Simulation summary

GFN1-xTB (tight binding) run on Ge3Si [P3m1], -1% (0001) biaxial strain finished: energy relative to the unstrained cell = 2.363 meV/atom, mean in-plane stress, positive in tension = -1.623 GPa
PBEsol run on Na2Ag2ThS4 [C2/m] finished: volume = 22.1 Å³ per atom
HSE06+D3(BJ) run on InSbS3 [Cmc21], uniaxial strain ε = +1.2% along [010] finished: lowest optical phonon at the zone centre (negative if imaginary) = 33.94 cm⁻¹
PET-OMat-S (machine-learned potential) run on TbRu2B2 [I4/mmm], uniaxial strain ε = -0.5% along [110] finished: lowest optical phonon at the zone centre (negative if imaginary) = 94.69 cm⁻¹
PBEsol run on AcAg2BSeS3 [P1] finished: longitudinal speed of sound in a polycrystal = 4.123 km/s, transverse speed of sound in a polycrystal = 2.041 km/s, elastic Debye temperature = 251.2 K
r2SCAN run on Sc2InAlN4 [P3m1], at 4 GPa (remark: doubtful: the cell's symmetry or starting geometry may have kept it from a lower structure) finished: lowest optical phonon at the zone centre (negative if imaginary) = 86.56 cm⁻¹, mean lattice thermal conductivity at 300 K = 36.02 W/(m K), lattice thermal conductivity across the c axis at 300 K = 43.10 W/(m K), lattice thermal conductivity along the c axis at 300 K = 21.87 W/(m K), mean lattice thermal conductivity at 300 K with a single isotope of each element = 36.08 W/(m K)
LAK run on Ga4Al2Sb3As3 [P-4m2] finished: mean electron effective mass = 0.09 electron masses
HSE06 run on Na4Au2PSb [Amm2] finished: computed band gap = 0.73 eV
PBEsol run on V3W [P4/mmm] finished: lattice constant a = 4.256 Å, lattice constant c = 3.008 Å, density = 10.26 g/cm³, mean distance to the nearest neighbour = 2.606 Å
r2SCAN run on CsRbBr2 [P-6m2] finished: volume = 44.9 Å³ per atom
SCAN+rVV10 run on CsMgP [P4/nmm] finished: volume = 28.5 Å³ per atom
r2SCAN run on Sr2Fe2OS2H2 [I4/mmm], with the lattice vectors of Sr2Fe2OS2F2 finished: net magnetic moment = 0.89 μB per atom
PBEsol run on Al3GaN4 [P-4m2] finished: mean electron effective mass = 0.37 electron masses
LDA run on Cd2Zn3O5 [Cm] (remark: doubtful: the gap is so narrow that the bands may be crossed or inverted) finished: computed band gap = 0.07 eV [experimental value: Cd0.4Zn0.6O (alloy, wurtzite, P63mc): optical gap = 2.95 eV (direct, electrodeposited polycrystalline film, optical transmission)]
WC run on half-Heusler MgAgSb (remark: doubtful: it includes the strain energy of another functional's geometry) finished: formation energy = -0.26 eV per atom
r2SCAN run on LiIrSe2 [R-3m] (remark: doubtful) finished: mean electronic relative permittivity = 11.25, long-wavelength refractive index (mean over directions) = 3.354
HSE06 run on Si2Ge3C [Imm2], +1% biaxial strain in (001), no Poisson relaxation (remark: doubtful) finished: computed band gap = 0.27 eV
PET-OMAD-S (machine-learned potential) run on AgAu2TeSe3I [Cm], uniaxial strain ε = +1.5% along [001] finished: lowest optical phonon at the zone centre (negative if imaginary) = 12.85 cm⁻¹
HSE06 run on Bi5SbWO12 [P1], +4.5% (010) biaxial strain finished: computed band gap = 3.42 eV
PET-MAD-S 1.6 (machine-learned potential) run on BaSrLa2Ag8 [Immm] finished: lowest optical phonon at the zone centre (negative if imaginary) = 38.08 cm⁻¹
HSE06 run on RbNaZn2P2 [P-3m1] finished: formation energy = -0.49 eV per atom
r2SCAN-L run on Cd2PtAg [P4/mmm] finished: density of states within about 0.2 eV of the Fermi level = 0.306 states/eV per atom
PBEsol run on CrCo3Ni [Cm] (remark: doubtful) finished: formation energy = 0.03 eV per atom
PBEsol run on SrCu2Si2 [Fmmm] finished: elastic Debye temperature = 435.1 K